We ran optB88-vdW on In₄P₃Bi (I-42m, tetragonal) and found that its atomic volume is 29.7 Å³ per atom.

When Ce2O2Cl5 (Cmmm) (-1.5% biaxial strain in the (010) plane) is calculated with r²SCAN, the longest Cl–neighbour distance in the first coordination sphere is 3.501 angstrom and the lattice strain Δd/d0 of the (010) planes is 0.685 %.

We ran HSE06 on Sc₂PSe (Pmmn, orthorhombic) and found that its atomic volume is 19.4 Å³ per atom.

We ran PET-OMat-S (machine-learned potential) on Ba₂CaAs₂ (Cmc2₁, orthorhombic) and found that its Hill shear modulus is 16.35 GPa, its E_VRH is 41.51 GPa, its Poisson's ratio from the Hill-averaged bulk and shear moduli is 0.270, its longitudinal acoustic velocity (polycrystalline average) is 3.510 km/s, its shear sound speed (polycrystalline) is 1.972 km/s and its elastic Debye temperature θD is 196.6 K.

When Rh3Ni5 (Cmmm) is calculated with BLYP, the magnetic moment is 0.57 Bohr magnetons per atom.

We ran TASK on C₂H₇ClN₄O₅ (P2₁/c, monoclinic) and found that its computed energy gap is 6.13 eV.

We ran WC on ZnTiF₆ (Fm-3m, cubic) (remark: doubtful) and found that its electron effective mass is 6.70 m₀.

When CuSn₂Sb₃ (Cc, monoclinic) (P = 4 GPa) is calculated with PET-OMat-S (machine-learned potential), the atomic volume is 30.3 Å³ per atom.